- B1 silver monobromide, relaxed from the rocksalt structure: PBEsol formation enthalpy -0.38 eV/atom [experimental value: formation enthalpy = -100.4 kJ/mol (298.15 K)]